Calculations on Ti2TaSi4Ge2 [C2] with GGA-PBEsol yield a heat of formation of -0.58 eV per atom.

With PET-MAD-S 1.6 (machine-learned potential), we obtain for CuPdCa3 [P21/m, #11] a heat of formation of -0.35 eV per atom.